DFT results

the molecular H2 interstitial defect in low-density a-InGaZnO4 (5.53 g/cc) was studied in HSE06 (relaxed in HSE06) (remark: a learned potential made the glass; not checked against measurements), where its spread (1σ) over sites adjacent to voids in the lowest barrier for an elementary H2 diffusion step at charge 0 equals 0.26 eV and its standard deviation across sites adjoining voids of the lowest barrier height ΔE‡ for one-step conversion of H2 to M–H plus hydroxyl (net charge 0) equals 0.23 eV.
an interstitial H2 molecule in a-InGaO with In:Ga = 1:1 was studied in DD-PBE0 (remark: a learned potential made the glass; not checked against measurements), where its standard deviation across sites adjoining voids of the lowest barrier height ΔE‡ for one-step conversion of H2 to M–H plus hydroxyl (net charge 0) equals 0.13 eV and its spread (1σ) over sites adjacent to voids in the lowest barrier for an elementary H2 diffusion step at charge 0 equals 0.40 eV.
Within DD-PBE0, an interstitial H2 molecule in a-GaZnO with Ga:Zn = 1:5 (remark: a learned potential made the glass; not checked against measurements) is found to have a standard deviation across sites adjoining voids of the lowest barrier height ΔE‡ for one-step conversion of H2 to M–H plus hydroxyl (net charge 0) of 0.22 eV and a spread (1σ) over sites adjacent to voids in the lowest barrier for an elementary H2 diffusion step at charge 0 of 0.28 eV.